## near-interface Ga dangling bond (three N neighbours) with an extra S, SiO2 on polar-face GaN, SiO2/GaN interface 1, gallium-polar (0001) orientation of the GaN, 0.7 Å into the GaN
HSE06 results
remark: one site in one model; a lower structure may be missing; the passivant also bonds to other atoms; this method missed its lab check
E_t − E_v (+1/-1), GaN: 1.93 eV

## O interstitial defect near the Al2SiO5–GaN(0001) interface, 0.4 Å into the amorphous Al2SiO5 from interface 2, the N face, (000-1), of GaN against Al2SiO5, bonded to 1 H + 1 N at charge 0, bonded to 2 Al at charge -2
r2SCAN results
remark: one site in one model; a metastable level in HSE06; includes a wider rearrangement of the stack; the defect moves or rebonds away from this site; the same calculation in HSE06 missed its lab check
E_t − E_v (0/-1), GaN: 0.02 eV
E_t − E_v (-1/-2), GaN: 0.04 eV

## interstitial H near the interface of Si3N4 on the polar faces of GaN, 5.0 Å into the amorphous Si3N4 from interface 1, the Ga face, (0001), of GaN against Si3N4, bonded to 1 N at charge +1, bonded to 1 Si at charge -1
HISS results
remark: one site in one model; one charge is only metastable; its depth differs with its charge; the same calculation in HSE06 missed its lab check
E_t − E_v (+1/0), GaN: 5.24 eV

## O interstitial defect near the Al2O3–GaN(0001) interface, 0.1 Å into the amorphous Al2O3 from interface 2, the N face, (000-1), of GaN against Al2O3, bonded to 3 Al at charge 0, bonded to 3 Al at charge -2
r2SCAN results
remark: one site in one model; a metastable level in HSE06; includes a wider rearrangement of the stack; the defect moves or rebonds away from this site; not converged with the cell's size; its depth differs with its charge; the same calculation in HSE06 missed its lab check
E_t − E_v (0/-1), GaN: 1.04 eV
E_t − E_v (-1/-2), GaN: 0.62 eV